PET-OMAD-S (machine-learned potential) gives Ca6As2Cl3Br3 [Pmmm] a volume per atom of 28 Å3/atom. DFT (PBEsol) gives Au2GeCO [Amm2] an E_form of 0.4 eV atom⁻¹.